Calculations on HfFePtAl in No. 216 with PBEsol+DMFT yield a long-time d-shell moment in the paramagnet (maximum over sites) of 1.198 μ_B and a maximum instantaneous local moment of a d shell of 1.938 μ_B.
With PBEsol+DMFT, we obtain for L12 PtNi3 a long-time d-shell moment in the paramagnet (maximum over sites) of 0.305 μ_B and a maximum instantaneous local moment of a d shell of 1.053 μ_B.
Calculations on a neutral Se vacancy (next to 3 Mn) in Mn3GaVSe8 in R3m (26-atom cell) with PBEsol+DMFT yield a long-time d-shell moment in the paramagnet (maximum over sites) of 3.348 μ_B and a maximum instantaneous local moment of a d shell of 3.537 μ_B.
With PBEsol+DMFT, we obtain for the (110) surface of CoCr2Se4 in C2/m (3.4 Å film) a long-time d-shell moment in the paramagnet (maximum over sites) of 3.115 μ_B and a maximum instantaneous local moment of a d shell of 3.423 μ_B.
Calculations on CrIr2Rh in No. 119 with PBEsol+DMFT yield a long-time d-shell moment in the paramagnet (maximum over sites) of 1.313 μ_B and a maximum instantaneous local moment of a d shell of 2.429 μ_B.
With PBEsol+DMFT, we obtain for the point defect Ge_Fe in Sr2FeNbO6 in No. 225 (1 in 4) a long-time d-shell moment in the paramagnet (maximum over sites) of 4.675 μ_B and a maximum instantaneous local moment of a d shell of 4.706 μ_B.
With PBEsol+DMFT, we obtain for the neutral point defect V_Fe (site 1 of 3) in Fe4Ir2GaGe in No. 115 (32-atom cell) a long-time d-shell moment in the paramagnet (maximum over sites) of 2.554 μ_B and a maximum instantaneous local moment of a d shell of 2.768 μ_B.
Calculations on the point defect Fe_Mn in CrMnAs in No. 129 (1 in 8) with PBEsol+DMFT yield a long-time d-shell moment in the paramagnet (maximum over sites) of 2.488 μ_B and a maximum instantaneous local moment of a d shell of 2.983 μ_B.
With PBEsol+DMFT, we obtain for rutile VO2 in P42/mnm a long-time d-shell moment in the paramagnet (maximum over sites) of 0.649 μ_B and a maximum instantaneous local moment of a d shell of 1.572 μ_B.
With PBEsol+DMFT, we obtain for Ba2TiRuO6 in No. 139 a long-time d-shell moment in the paramagnet (maximum over sites) of 1.567 μ_B and a maximum instantaneous local moment of a d shell of 1.997 μ_B.
Calculations on Sb substituting for As (site 3 of 3) in Y2CoNi3As4 in C222 (1 in 12) with PBEsol+DMFT yield a long-time d-shell moment in the paramagnet (maximum over sites) of 0.602 μ_B and a maximum instantaneous local moment of a d shell of 1.481 μ_B.
With PBEsol+DMFT, we obtain for Y3Ir2NiAl3 in No. 157 a long-time d-shell moment in the paramagnet (maximum over sites) of 0.000 μ_B and a maximum instantaneous local moment of a d shell of 0.998 μ_B.